- CaAuAgIn (F-43m): PBEsol DOS within ~0.2 eV of E_F 0.402 states/eV per atom, average Fermi velocity 8.746 10⁵ m/s, VRH shear modulus G 20.96 GPa, aggregate Young's modulus Y (VRH) 57.33 GPa, second-order elastic constant C11 87.55 GPa, second-order elastic constant C12 64.53 GPa
- AgSc2AsSe2 (I-4m2): LDA lowest zone-center optical phonon frequency (negative if imaginary) 16.20 cm⁻¹
- La2AgMg (Amm2), in the Sr2AgMg lattice: SevenNet-l3i5 (machine-learned potential) lowest zone-center optical phonon frequency (negative if imaginary) 44.43 cm⁻¹
- A15 Ta3Au (Pm-3n), -1% biaxial strain in the (001) plane: EAM (force field) (remark: without LO-TO splitting) ω_max(Γ) 206 cm⁻¹
- Mg4AgCu (I422): r2SCAN+SOC DOS within ~0.2 eV of E_F 0.318 states/eV per atom
- AlB2-type HfB2 (P6/mmm), +2% uniaxial strain along [1-100]: PBEsol theoretical electronic band gap 0.00 eV [measured: unstrained HfB2 (P6/mmm): band gap = 0 eV (a metal, no gap)]
- rhombohedral graphite (C) (R-3m), +2.25% shear strain between [1-100] and [11-20]: optB88-vdW E(ε) − E(0) 6.117 meV per atom, shearing stress 9.943 GPa
- Al2PAs (Pmc2_1), [100] axis strained uniaxially by +0.5%: HSE06 theoretical direct band gap 2.460 eV